DFT results

[Co(OH)₃(H₂O)₂]− in water, trigonal bipyramidal, quartet
functional: ωB97M-V/SMD//B3LYP-D4 with 12 explicit outer waters
average total IAO charge on the outer-sphere water molecules: -0.51 e

[VO₂(OH)₂]− in water, tetrahedrally coordinated, S = 0 state
functional: ωB97M-V/SMD//B3LYP-D4 with 12 explicit outer waters
average total IAO charge on the outer-sphere water molecules: -0.20 e

aqueous [Mn(OH)(H2O)5]⁺, octahedral, sextet
functional: ωB97M-V/SMD//B3LYP-D4 with 12 explicit outer waters
average total IAO charge on the outer-sphere water molecules: 0.24 e

[V(H₂O)₆]2+ in water, quartet state, octahedral geometry
functional: ωB97M-V/SMD//B3LYP-D4 with 12 explicit outer waters
average total IAO charge on the outer-sphere water molecules: 0.56 e